compound; case; method; remark; ¹¹⁵In NQCC (C_Q) [MHz]
low-density amorphous structure of InGaZnO4 at 5.53 grams per cubic centimetre; "In atom (bonded to 6 O; 2.90 Å from the defect) at interstitial H (charge +1; as a hydroxyl; nearest metals Ga at 2.3 Å, In at 2.8 Å, In at 2.9 Å, In at 3.2 Å and In at 3.3 Å)"; LAK on r2SCAN geometries; "such values missed their lab check, which had only other elements; a learned potential made the glass"; -95